Q: What does r2SCAN+U give for CaCr2(P2O7)2 (space group P1)?
A: The ∂Eg/∂p is 41.7 meV/GPa, the computed band gap volume deformation potential is -3.58 eV, the computed volume deformation potential of the minimum direct band gap is -3.56 eV, the volume dependence of the magnetic moment, ∂ln m/∂ln V is 0.06 and the bulk modulus −V(∂P/∂V) is 85.8 GPa.